Simulation summary

Rh3Te2 in No. 63, (130) slab / r2SCAN+rVV10 / work function φ 4.59 eV
Rh3SnBi2 in No. 63, (310) slab / DFT-r2SCAN / work function φ 4.40 eV
Nb2B3 in No. 63, (151) slab / DFT-r2SCAN / work function φ 3.93 eV
Zr2PtSi2 in No. 71, (112) slab / DFT-r2SCAN / work function φ 4.27 eV
Cr3Si-type Mo3Si, (110) slab / DFT-PBEsol / work function φ 4.64 eV
YOs2SiC in No. 63, (112) slab / r2SCAN+rVV10 / work function φ 4.39 eV
TiRe in No. 221, (110) slab / DFT-r2SCAN / work function φ 4.73 eV
Zr2Cu in No. 12, (31-1) slab / DFT-r2SCAN / work function φ 3.81 eV
CaHf2N3 in No. 164, (10-13) slab / DFT-r2SCAN / work function φ 2.38 eV
Ta4Pd3Te16 in No. 12, (201) slab / r2SCAN+rVV10 / work function φ 4.83 eV
ScAg2Cd in No. 225, (331) slab / DFT-r2SCAN / work function φ 4.00 eV
PrNi2Ge2 in No. 139, (105) slab, NSP calculation / DFT-r2SCAN / work function φ 3.70 eV
Nb3SnH in Ama2, (100) surface / DFT-r2SCAN / work function φ 3.96 eV
Co2ZrAl in Fm-3m, (221) surface / DFT-r2SCAN / work function φ 3.58 eV
Zr2Zn in No. 139, (211) slab / DFT-r2SCAN / work function φ 3.72 eV
Ta4MoC4 in No. 87, (001) slab / DFT-PBEsol / work function φ 3.86 eV